DFT results

Formula	Space group	Case	Theory	Result
trigonal ordered Sn0.375Si0.625	P3m1	P replacing Si (P_Si) (site 4 of 5), 1/20 substitution	DFT-PBEsol	cell length a 4.077 angstrom; cell length c 13.70 angstrom; average distance from the impurity site to the 4 nearest atoms 2.506 angstrom; relative change in volume per atom -0.430 %
trigonal C1 Ge1 Si2	P3m1	P replacing C (P_C) (site 3 of 4), 1/12 substitution	rev-vdW-DF2	N(E) within ~0.4 eV of EF 0.190 states/eV per atom